- Ar–Fe pair (neutral atoms, isolated), lowest electronic state found, spin-unrestricted: scalar-relativistic MP2 (remark: unlike r2SCAN's) number of unpaired electrons (n<sub>α</sub> − n<sub>β</sub>) at r = 1.6 Å 4, number of unpaired electrons (n<sub>α</sub> − n<sub>β</sub>) at r = 1.8 Å 2
- an isolated pair of neutral Xe and Ir atoms, lowest electronic state found, spin-unrestricted: scalar-relativistic r2SCAN number of unpaired electrons (n<sub>α</sub> − n<sub>β</sub>) at r = 0.4 Å 1, number of unpaired electrons (n<sub>α</sub> − n<sub>β</sub>) at r = 0.45 Å 1, number of unpaired electrons (n<sub>α</sub> − n<sub>β</sub>) at r = 0.5 Å 1, number of unpaired electrons (n<sub>α</sub> − n<sub>β</sub>) at r = 0.6 Å 3, number of unpaired electrons (n<sub>α</sub> − n<sub>β</sub>) at r = 0.7 Å 1, number of unpaired electrons (n<sub>α</sub> − n<sub>β</sub>) at r = 0.8 Å 1
- an isolated pair of neutral Ca and Hf atoms, lowest electronic state found, spin-unrestricted: scalar-relativistic CCSD(T) (remark: unlike r2SCAN's) number of unpaired electrons (n<sub>α</sub> − n<sub>β</sub>) at r = 1.1 Å 4, number of unpaired electrons (n<sub>α</sub> − n<sub>β</sub>) at r = 1.8 Å 0.00, number of unpaired electrons (n<sub>α</sub> − n<sub>β</sub>) at r = 2 Å 0.00
- Ti–La pair (neutral atoms, isolated), lowest electronic state found, spin-unrestricted: scalar-relativistic MP2 (remark: less sure, as one determinant describes the pair poorly; unlike r2SCAN's) number of unpaired electrons (n<sub>α</sub> − n<sub>β</sub>) at r = 2.2 Å 1
- N–Ir pair (neutral atoms, isolated), lowest electronic state found, spin-unrestricted: scalar-relativistic r2SCAN number of unpaired electrons (n<sub>α</sub> − n<sub>β</sub>) at r = 0.2 Å 2, number of unpaired electrons (n<sub>α</sub> − n<sub>β</sub>) at r = 0.25 Å 2, number of unpaired electrons (n<sub>α</sub> − n<sub>β</sub>) at r = 0.3 Å 2, number of unpaired electrons (n<sub>α</sub> − n<sub>β</sub>) at r = 0.35 Å 2, number of unpaired electrons (n<sub>α</sub> − n<sub>β</sub>) at r = 0.4 Å 2, number of unpaired electrons (n<sub>α</sub> − n<sub>β</sub>) at r = 0.45 Å 2
- an isolated pair of neutral C and Fe atoms, lowest electronic state found, spin-unrestricted: scalar-relativistic MP2 (remark: unlike r2SCAN's) number of unpaired electrons (n<sub>α</sub> − n<sub>β</sub>) at r = 0.2 Å 0.00, number of unpaired electrons (n<sub>α</sub> − n<sub>β</sub>) at r = 0.45 Å 0.00, number of unpaired electrons (n<sub>α</sub> − n<sub>β</sub>) at r = 0.6 Å 2, number of unpaired electrons (n<sub>α</sub> − n<sub>β</sub>) at r = 0.9 Å 0.00, number of unpaired electrons (n<sub>α</sub> − n<sub>β</sub>) at r = 1 Å 0.00, number of unpaired electrons (n<sub>α</sub> − n<sub>β</sub>) at r = 1.1 Å 0.00
- He–Ca pair (neutral atoms, isolated), lowest electronic state found, spin-unrestricted: scalar-relativistic r2SCAN number of unpaired electrons (n<sub>α</sub> − n<sub>β</sub>) at r = 2 Å 0.00, number of unpaired electrons (n<sub>α</sub> − n<sub>β</sub>) at r = 2.2 Å 0.00, number of unpaired electrons (n<sub>α</sub> − n<sub>β</sub>) at r = 2.4 Å 0.00, number of unpaired electrons (n<sub>α</sub> − n<sub>β</sub>) at r = 2.6 Å 0.00, number of unpaired electrons (n<sub>α</sub> − n<sub>β</sub>) at r = 2.8 Å 0.00, number of unpaired electrons (n<sub>α</sub> − n<sub>β</sub>) at r = 3 Å 0.00
- He–Os pair (neutral atoms, isolated), lowest electronic state found, spin-unrestricted: scalar-relativistic MP2 (remark: unlike r2SCAN's) number of unpaired electrons (n<sub>α</sub> − n<sub>β</sub>) at r = 0.8 Å 2, number of unpaired electrons (n<sub>α</sub> − n<sub>β</sub>) at r = 0.9 Å 2, number of unpaired electrons (n<sub>α</sub> − n<sub>β</sub>) at r = 1 Å 2, number of unpaired electrons (n<sub>α</sub> − n<sub>β</sub>) at r = 1.1 Å 2, number of unpaired electrons (n<sub>α</sub> − n<sub>β</sub>) at r = 1.2 Å 2, number of unpaired electrons (n<sub>α</sub> − n<sub>β</sub>) at r = 1.6 Å 4
- an isolated pair of neutral Sc and Tc atoms, lowest electronic state found, spin-unrestricted: scalar-relativistic ωB97M-V (remark: unlike r2SCAN's) number of unpaired electrons (n<sub>α</sub> − n<sub>β</sub>) at r = 0.4 Å 2, number of unpaired electrons (n<sub>α</sub> − n<sub>β</sub>) at r = 1.6 Å 0.00
- S–Os pair (neutral atoms, isolated), lowest electronic state found, spin-unrestricted: scalar-relativistic CCSD(T) (remark: unlike r2SCAN's) number of unpaired electrons (n<sub>α</sub> − n<sub>β</sub>) at r = 1.1 Å 0.00, number of unpaired electrons (n<sub>α</sub> − n<sub>β</sub>) at r = 1.8 Å 0.00
- K–V pair (neutral atoms, isolated), lowest electronic state found, spin-unrestricted: scalar-relativistic MP2 (remark: unlike r2SCAN's) number of unpaired electrons (n<sub>α</sub> − n<sub>β</sub>) at r = 0.35 Å 0.00
- homonuclear pair of neutral vanadium atoms in isolation, lowest electronic state found, spin-unrestricted: scalar-relativistic r2SCAN (remark: spin-contaminated, so the true ground state's may differ) number of unpaired electrons (n<sub>α</sub> − n<sub>β</sub>) at r = 0.2 Å 0.00, number of unpaired electrons (n<sub>α</sub> − n<sub>β</sub>) at r = 1.6 Å 2
- He–V pair (neutral atoms, isolated), lowest electronic state found, spin-unrestricted: scalar-relativistic Hartree-Fock (remark: unlike r2SCAN's) number of unpaired electrons (n<sub>α</sub> − n<sub>β</sub>) at r = 0.5 Å 3, number of unpaired electrons (n<sub>α</sub> − n<sub>β</sub>) at r = 1.1 Å 3, number of unpaired electrons (n<sub>α</sub> − n<sub>β</sub>) at r = 1.2 Å 3, number of unpaired electrons (n<sub>α</sub> − n<sub>β</sub>) at r = 1.3 Å 3, number of unpaired electrons (n<sub>α</sub> − n<sub>β</sub>) at r = 2.2 Å 3, number of unpaired electrons (n<sub>α</sub> − n<sub>β</sub>) at r = 2.4 Å 3
- Mg–As pair (neutral atoms, isolated), lowest electronic state found, spin-unrestricted: scalar-relativistic Hartree-Fock (remark: unlike r2SCAN's) number of unpaired electrons (n<sub>α</sub> − n<sub>β</sub>) at r = 2 Å 3, number of unpaired electrons (n<sub>α</sub> − n<sub>β</sub>) at r = 2.2 Å 3
- B–Se pair (neutral atoms, isolated), lowest electronic state found, spin-unrestricted: scalar-relativistic r2SCAN number of unpaired electrons (n<sub>α</sub> − n<sub>β</sub>) at r = 0.1 Å 1, number of unpaired electrons (n<sub>α</sub> − n<sub>β</sub>) at r = 0.125 Å 1, number of unpaired electrons (n<sub>α</sub> − n<sub>β</sub>) at r = 0.15 Å 1, number of unpaired electrons (n<sub>α</sub> − n<sub>β</sub>) at r = 0.2 Å 1, number of unpaired electrons (n<sub>α</sub> − n<sub>β</sub>) at r = 0.25 Å 1, number of unpaired electrons (n<sub>α</sub> − n<sub>β</sub>) at r = 0.3 Å 1
- Ar–Xe pair (neutral atoms, isolated), lowest electronic state found, spin-unrestricted: scalar-relativistic MP2 (remark: unlike r2SCAN's) number of unpaired electrons (n<sub>α</sub> − n<sub>β</sub>) at r = 1.3 Å 0.00
- Ca–Y pair (neutral atoms, isolated), lowest electronic state found, spin-unrestricted: scalar-relativistic r2SCAN (remark: spin-contaminated, so the true ground state's may differ) number of unpaired electrons (n<sub>α</sub> − n<sub>β</sub>) at r = 2.6 Å 1, number of unpaired electrons (n<sub>α</sub> − n<sub>β</sub>) at r = 2.8 Å 1
- He–Ni pair (neutral atoms, isolated), lowest electronic state found, spin-unrestricted: scalar-relativistic PBE0 (remark: unlike r2SCAN's) number of unpaired electrons (n<sub>α</sub> − n<sub>β</sub>) at r = 1.5 Å 0.00
- Zr–Xe pair (neutral atoms, isolated), lowest electronic state found, spin-unrestricted: scalar-relativistic Hartree-Fock (remark: unlike r2SCAN's) number of unpaired electrons (n<sub>α</sub> − n<sub>β</sub>) at r = 0.6 Å 2, number of unpaired electrons (n<sub>α</sub> − n<sub>β</sub>) at r = 1.2 Å 4, number of unpaired electrons (n<sub>α</sub> − n<sub>β</sub>) at r = 1.3 Å 6, number of unpaired electrons (n<sub>α</sub> − n<sub>β</sub>) at r = 1.4 Å 6, number of unpaired electrons (n<sub>α</sub> − n<sub>β</sub>) at r = 1.5 Å 4, number of unpaired electrons (n<sub>α</sub> − n<sub>β</sub>) at r = 1.6 Å 4
- an isolated pair of neutral P and Kr atoms, lowest electronic state found, spin-unrestricted: scalar-relativistic PBE0 (remark: unlike r2SCAN's) number of unpaired electrons (n<sub>α</sub> − n<sub>β</sub>) at r = 0.9 Å 1
- Nb–Pd pair (neutral atoms, isolated), lowest electronic state found, spin-unrestricted: scalar-relativistic MP2 (remark: unlike r2SCAN's) number of unpaired electrons (n<sub>α</sub> − n<sub>β</sub>) at r = 0.45 Å 3
- Ar–Tl pair (neutral atoms, isolated), lowest electronic state found, spin-unrestricted: scalar-relativistic r2SCAN number of unpaired electrons (n<sub>α</sub> − n<sub>β</sub>) at r = 0.7 Å 1, number of unpaired electrons (n<sub>α</sub> − n<sub>β</sub>) at r = 0.8 Å 1, number of unpaired electrons (n<sub>α</sub> − n<sub>β</sub>) at r = 0.9 Å 1, number of unpaired electrons (n<sub>α</sub> − n<sub>β</sub>) at r = 1 Å 1, number of unpaired electrons (n<sub>α</sub> − n<sub>β</sub>) at r = 1.1 Å 1, number of unpaired electrons (n<sub>α</sub> − n<sub>β</sub>) at r = 1.2 Å 1
- Xe–Ta pair (neutral atoms, isolated), lowest electronic state found, spin-unrestricted: scalar-relativistic LDA (remark: unlike r2SCAN's) number of unpaired electrons (n<sub>α</sub> − n<sub>β</sub>) at r = 2.8 Å 3
- Cr–Pd pair (neutral atoms, isolated), lowest electronic state found, spin-unrestricted: scalar-relativistic r2SCAN number of unpaired electrons (n<sub>α</sub> − n<sub>β</sub>) at r = 0.6 Å 2, number of unpaired electrons (n<sub>α</sub> − n<sub>β</sub>) at r = 0.7 Å 4, number of unpaired electrons (n<sub>α</sub> − n<sub>β</sub>) at r = 0.8 Å 4, number of unpaired electrons (n<sub>α</sub> − n<sub>β</sub>) at r = 0.9 Å 4, number of unpaired electrons (n<sub>α</sub> − n<sub>β</sub>) at r = 1 Å 4, number of unpaired electrons (n<sub>α</sub> − n<sub>β</sub>) at r = 1.2 Å 2